HSE06 (partly with r2SCAN force constants) + T-matrix gives a W substitutional on In in IGZO (R3m) (modeled as ordered, charge state q = +3) (remark: not checked against measurements; the defect's scattering is probably a little low; a weak resonance can come from the cell's size; the change in the bonds probably reaches beyond the atoms calculated; the real, disordered material conducts heat much less well) a frequency of resonant phonon scattering of 1.5 THz.

HSE06 on r2SCAN geometries predicts that an O atom (bonded to 1 Ga and 2 Zn; 3.68 Å from the defect) at an O vacancy holding two H (charge 0; as two H on metals; the missing O was bonded to 2 Ga and 1 Zn; nearest metals Ga at 1.8 Å, Zn at 1.9 Å, Ga at 2.2 Å, Zn at 3.2 Å and Ga at 3.2 Å) in amorphous gallium zinc oxide with an atomic Ga:Zn ratio of 1:1 (remark: such values missed their lab check; a learned potential made the glass) has a ¹⁷O C_Q of 5.56 MHz.